Calculated properties

formula & symmetry & system & method & remark & result \\
\hline
Sm$_4$O$_4$Se$_3$ & #38 & - & DFT-r2SCAN & - & mean atoms-in-molecules (AIM) charge on Sm 2.10 e; mean atoms-in-molecules (AIM) charge on O -1.40 e; mean atoms-in-molecules (AIM) charge on Se -0.93 e \\
CsUF6 & R-3 & - & r2SCAN+U & - & abs(m$_{spin}$) on U (SOC) 0.82 μB; net μ$_{spin}$ (SOC) 0.94 μB per formula unit \\
NaLaOsO$_6$ & #149 & - & r2SCAN shifted to the HSE06 gap & - & static refractive index n(0) 2.50; clamped-ion dielectric permittivity ε(∞) 6.27; refractive index at a wavelength of 589 nm 2.92; long-wavelength refractive-index anisotropy 0.114; 589 nm birefringence 0.315; energy at which direct absorption first reaches 1 per micrometre 2.34 eV \\
Cu2Ge3O8 & C2/m & - & DFT-HSE06 & - & calculated band gap E$_g$ 3.75 eV \\
ordered ScTe$_{0.5}$Se$_{0.5}$ & #166 & - & DFT-r2SCAN & - & modulus of rigidity 36.7 GPa; Young modulus 94.9 GPa; Poisson's ratio 0.29; density ρ 5.39 g/cm3; incompressibility K 76.5 GPa; universal elastic anisotropy (A$_U$) 2.2 \\
sodium lanthanum titanate (NaLaTi$_2$O$_6$) & #31 & - & DFT-r2SCAN & - & electron effective mass along [100] 0.57 m_0; m$_e$* along b 1.2 m_0; electron effective mass along the c axis 1.4 m_0 \\
Y4AuSeS2 & P2/m & - & DFT-r2SCAN & metallic, and in good metals electrons carry most of the heat & Pugh's ductility index (B/G) 2.05; longitudinal wave speed c$_L$ 4.65 km s⁻¹; transverse wave speed c$_T$ 2.53 km s⁻¹; Debye sound velocity v$_D$ 2.82 km s⁻¹; θ$_D$ 295 K; amorphous limit of the lattice thermal conductivity 0.67 W/mK \\
Ag$_2$ZnAl$_2$ & #15 & - & DFT-r2SCAN & - & interband ε$_2$ at 3 eV 14; interband ε$_2$ at 5 eV 2.3 \\
Na2AgUSe4 & P2/m & - & r2SCAN+rVV10 & - & Ag 4d electron count per atom (filled states) 9.8; centroid of the occupied Ag 4d PDOS (E$_F$ = 0) -3.59 eV; U 6d electron count per atom (filled states) 2.5; U 5f electron count per atom (filled states) 2.9; centroid of the occupied U 5f PDOS (E$_F$ = 0) -1.03 eV; Se 4p electron count per atom (filled states) 4.7 \\
VNiRhGa & I-4m2 & - & DFT-r2SCAN & - & R at λ = 450 nm 58 %; R at λ = 550 nm 57 %; R at λ = 633 nm 55 %; R at λ = 650 nm 54 % \\
LaPtZn & #187 & - & DFT-r2SCAN & - & magnitude of e²qQ/h at the Zn site 28.5 MHz; highest nuclear quadrupole resonance frequency of zinc 8.56 MHz \\
MgTi$_2$FeIr$_2$Ga$_2$ & #115 & 193Ir Mössbauer spectroscopy & DFT-r2SCAN & - & average isomer shift relative to Ir metal 0.73 mm/s \\
Mg8Sn4Bi & Pm-3m & - & DFT-r2SCAN & - & perceptual lightness L* 78; a* value -1; b* (CIELAB color) -11; chroma (C*$_{ab}$) 11 \\
Pa$_2$Os$_3$Si & #166 & - & DFT-r2SCAN & - & g(E$_F$) 1.00 per eV per atom \\
SrPd4GaSn2 & R-3m & 119Sn Mössbauer spectrum & DFT-r2SCAN & - & Sn isomer shift relative to CaSnO$_3$ or SnO$_2$ 1.76 mm/s; ΔE$_Q$(Sn) -0.78 mm/s; electric field gradient V$_{zz}$ at Sn 9.38 ×10²¹ V/m²; Sn-site field-gradient asymmetry parameter 0.00 \\
FeIrO$_4$ & #13 & - & r2SCAN+U & - & abs(m$_{spin}$) on Fe (SOC) 3.87 μB; abs(m$_{spin}$) on Ir (SOC) 0.52 μB; net μ$_{spin}$ (SOC) 3.33 μB per formula unit \\